MACE-MPA-0 (machine-learned potential) gives trigonal ordered CdS0.5Te0.5 (P3m1) (ε_biax = +1.5% in the (0001) plane) an energy relative to the unstrained cell of 2.860 meV/atom and a mean in-plane stress, positive in tension of 0.957 GPa. DFT-PBEsol gives monoclinic CuSnO3 (copper stannate) (C2/m) a density of 6.243 g/cm³, a mean distance to the nearest neighbour of 1.977 Å, a lattice constant a of 11.20 Å, a lattice constant b of 3.237 Å, a lattice constant c of 7.210 Å and a β of the conventional cell of 110.5 °. DFT-PBE predicts that hexagonal In3NiY10 (P63/mmc) has a volume of 28.7 Å³/atom. DFT-PBE gives HfVO4 (P-421m) (-2% biaxial strain in the (001) plane) a net moment of 0.17 μB/atom. DFT-PBEsol gives GaB5P3As3 (P3m1) (+1.5% uniaxial strain along [0001]) a density of states within about 0.4 eV of the Fermi level of 0.194 states/eV per atom. DFT-PBEsol predicts that monoclinic C4Ta3V (P21/m) (ε_biax = -2% in the (001) plane) has a density of states within about 0.4 eV of the Fermi level of 0.371 states/eV per atom, an energy relative to the unstrained cell of 17.65 meV/atom and a mean in-plane stress, positive in tension of -13.60 GPa. DFT-PBEsol predicts that orthorhombic SiTa (Cmmm) has a density of states within about 0.2 eV of the Fermi level of 0.398 states/eV per atom and a mean Fermi velocity of 8.446 10⁵ m/s. DFT-PBEsol gives orthorhombic ordered In0.5Ga0.5P0.5Sb0.5 (Pmm2) (ε_biax = -1.2% in the (100) plane) an energy relative to the unstrained cell of 3.060 meV/atom and a mean in-plane stress, positive in tension of -1.484 GPa. PBE+D3(BJ) predicts that trigonal P2PbSi (P3m1) (ε_biax = -1.5% in the (0001) plane) has a volume of 24.7 Å³/atom. LAK predicts that rhombohedral ordered ZnS0.8Se0.2 (R3m) has a hole mass (harmonic mean over directions) of 0.477 m_e. rev-vdW-DF2 gives orthorhombic InN3Y2 (Immm) (remark: doubtful) a hole mass (harmonic mean over directions) of 0.615 m_e. DFT-r2SCAN gives orthorhombic MnNbO4 (Cmmm) (remark: not the ground state) a largest spin moment on one atom of 3.674 μB.